DFT results

crystal; space group; system; theory; remark; result; observed
trigonal LuNa2O2; P-3m1, #164; -; r2SCAN+rVV10; -; bulk modulus 52 GPa; -
BaCu6O4; P21/c; -; r2SCAN+U; -; magnetic moment per atom 0.0 Bohr magnetons per atom; -
CIPS (CuInP2S6); Cc; (010) surface; r2SCAN+rVV10; perhaps lowered by a distortion; γ_surf 0.5 J/m^2; -
InGa3As4; I-42m; (110) surface; r2SCAN+rVV10; -; γ_surf 0.8 J/m^2; -
Si3C2S2; P-4m2; temperature: 300; Boltzmann equation in r2SCAN+D4; -; "orientation-averaged phonon thermal conductivity at 300 K from r²SCAN Boltzmann transport calculations 111.21 W m-1 K-1; lattice thermal conductivity along the least conductive direction at 300 K (dispersion-corrected r2SCAN) 6.47 W m-1 K-1; highest-to-lowest directional ratio of lattice thermal conductivity κ_l at 300 K obtained by solving the BTE with r2SCAN force constants 25.28; mode-averaged phonon linewidth normalized by frequency at 300 K in r2SCAN with van der Waals corrections 0.3 %; wave-like tunneling fraction of the lattice thermal conductivity at 300 K from the Boltzmann transport equation with r2SCAN 0.09 %"; -
monoclinic Ca2Fe4GdNaO24Ti8; Pm, #6; -; r2SCAN+U; -; "shear modulus μ 82 GPa; E 211 GPa"; -
hexagonal C2MnO6Sr; P6_3/m, #176; -; r2SCAN+U; -; magnetic moment per atom 0.0 Bohr magnetons per atom; -
orthorhombic ClGaSe; Pmn2_1, #31; -; HSE06+D3; -; "calculated direct band gap 3.91 eV; calculated energy gap including spin-orbit interaction 3.80 eV; crystallographic density D_x 4.05 g/cc; formation energy ΔE_cp relative to the most competing phases -30 meV atom⁻¹"; ClGaSe (phase not stated): density 3.54 g/cm³
TiMoC2; R-3m; -; r2SCAN, harmonic; -; "lowest zone-center optical phonon frequency from r2SCAN (imaginary modes shown as negative) 137 cm^-1; r2SCAN maximum zone-center phonon frequency without the nonanalytic correction 727 cm^-1; ω_min at cell-doubling q-points (r2SCAN, negative if imaginary) -88 cm^-1; wavenumber of the largest imaginary mode at the r²SCAN level (written as negative, 0 if absent) -88 cm^-1; upper limit of the r2SCAN phonon spectrum 727 cm^-1"; -
tetragonal B4V3; P4_2/nmc, #137; -; DFT-r2SCAN; -; "shear modulus μ 257 GPa; E 596 GPa"; -
pyrochlore yttrium dititanate; -; -; Meep, on r2SCAN with the gap of HSE06; -; "wire-grid extinction ratio (ER) at λ = 193 nm 23.1 dB; wire grid polarizer transmission (193 nm) 33 %"; -
rhombohedral CNZr2; R-3m, #166; -; r2SCAN, for the best-conducting or the mean polarisation; above a zero of ε1 at 2.09 eV that is too damped to count; lowest plasmon energy ħω_p (highest-conductivity or averaged polarization) 15.27 eV; -
NaGa4N4H; P3m1; -; DFT-HSE06; -; calculated energy band gap 2.3 eV; -
orthorhombic As3Cs2P4Tl (1 0 1) surface; Pnma, #62; -; r2SCAN+rVV10; -; γ_surf 0.3 J/m^2; -
hexagonal Re14RuW; P-6m2, #187; -; time-dependent r2SCAN; -; TDDFT principal electron energy-loss peak position 28.4 eV; -
trigonal Hf11PtS24; P-31m, #162; -; r2SCAN+D3; -; E_exf per unit area 20.6 meV/Å²; -
trigonal AsBiF4Pb2; P3m1, #156; -; r2SCAN with spin-orbit coupling; -; "CBM spin splitting (r2SCAN) 136 meV; linear spin-splitting coefficient at the conduction band minimum (r2SCAN) 2.23 eV Å; Rashba contribution to the spin texture at the conduction band edge (r2SCAN) 100 %; proportion of conduction band edge spin polarization along one axis, r2SCAN meta-GGA 50 %; overall single-axis fraction of the CBM spin texture (r2SCAN) 50 %; valley splitting energy at the top of the valence band with the r2SCAN meta-GGA 0.000 meV"; -
trigonal Ge2N5Ti2; P-3m1, #164; -; linear response in r2SCAN; -; electron-phonon coupling parameter λ_el-ph 0.63; -
cubic BaInO6ScW; F-43m, #216; -; DFT-r2SCAN; -; "shear modulus μ 78 GPa; E 202 GPa"; -
cubic LiN4Zr3; Pm-3m, #221; -; DFT-r2SCAN; -; "crystallographic density D_x 6.10 g/cc; formation energy ΔE_cp relative to the most competing phases 43 meV atom⁻¹; crystal binding energy relative to isolated atoms 6.46 eV per atom; density of states at the Fermi level 0.13 per eV per atom"; -
orthorhombic AlCu6Zn6 (1 0 0) surface; Fmm2, #42; -; DFT-r2SCAN; -; γ_surf 1.4 J/m^2; -
GdAgTi2O6; Pmn21; -; DFT-r2SCAN; -; calculated energy band gap 1.8 eV; -
orthorhombic C4Na5S2; Cmcm, #63; -; DFT-r2SCAN; -; average volume per atom 17 A^3/atom; -
Ti5HgB8; P-6m2; -; DFT-PBEsol; -; "electron-phonon resistivity at 300 K along the direction of highest conductivity 7.67 μΩ-cm; maximum-to-minimum directional resistivity ratio 7.26; ρ_ph(77 K) from Ziman's resistivity formula 1.13 μΩ-cm; phonon-limited TCR at 300 K 0.434 % per K; τ_Drude(300 K) 40.4 fs; PBEsol plasma energy 3.35 eV"; -